Simulation summary

crystal  case  functional  remark  result
amorphous SiO$_{2}$ surface with OH at an areal density of 4.1 nm⁻²  surface O atom (bonded to Si, and to Mo of the adsorbate; accepting an H bond from O; 1.0 Å below the adsorbate-free surface's top heavy atom) beside the adsorbed product of the step O-H* + (O)2MoCl3* → (O)3MoCl2* + HCl (earlier: MoCl5 binds at O-H and loses Cl as HCl, then the grafted group loses Cl as HCl to another O-H), coverage 0.69 per nm²  PBEsol ΔSCF on r²SCAN+rVV10 geometries  its lab check passed, but had no case like this; one small patch, and a learned potential made the glass; the surface is metastable, as it has a lower form; the product may have lower forms  BE(O 1s) relative to E$_{vac}$ of the surface prior to adsorption (single-line experimental calibration) 536.81 eV; O 1s binding energy shift relative to the substrate peak -1.35 eV
monoclinic HfO$_{2}$($\bar{1}$11) hydroxylated to 2.3 bridged and 2.3 terminal OH groups/nm²  O atom (in MoO2; bonded to Mo, and to Hf of the surface) of the adsorbed product of the step O-H* + O-MoO2Cl* → (O)2MoO2* + HCl (earlier: MoO2Cl2 binds at O-H and loses Cl as HCl), coverage 0.76 per nm²  PBEsol ΔSCF on r²SCAN+rVV10 geometries  its lab check passed, but had no case like this; the product may have lower forms  BE(O 1s) relative to E$_{vac}$ of the surface prior to adsorption (single-line experimental calibration) 535.41 eV; O 1s binding energy shift relative to the substrate peak 0.06 eV
α-Al$_{2}$O$_{3}$(0001) after hydroxylation, with 5.1 OH/nm² in terminal and 5.1 OH/nm² in bridging positions  surface O atom (bonded to 2 H; accepting an H bond from O, donating an H bond to F, donating an H bond to O; 0.2 Å above the adsorbate-free surface's top heavy atom) beside reacted HF (split into F (on Al) and H2O (with OH from the slab, with no bond to the surface)), coverage 0.73 per nm²  PBEsol ΔSCF on r²SCAN+rVV10 geometries  its lab check passed, but had no case like this; other products may be lower  BE(O 1s) relative to E$_{vac}$ of the surface prior to adsorption (single-line experimental calibration) 538.46 eV; O 1s binding energy shift relative to the substrate peak 1.95 eV
hydroxylated (001) surface of anatase TiO$_{2}$ with 4.7 terminal OH groups per nm²  O atom (bonded to H and C; accepting an H bond from O, donating 2 H bonds to O) of intact adsorbed acetylacetone (enol), coverage 0.78 per nm²  r²SCAN ΔSCF on r²SCAN+rVV10 geometries  the real surface's full reconstruction is left out  BE(O 1s) relative to E$_{vac}$ of the surface prior to adsorption (single-line experimental calibration) 539.04 eV; O 1s binding energy shift relative to the substrate peak 3.39 eV; initial-state contribution to the substrate-referenced oxygen 1s binding-energy shift 1.59 eV; final-state component of the O 1s CLS (referenced to the substrate line) 1.80 eV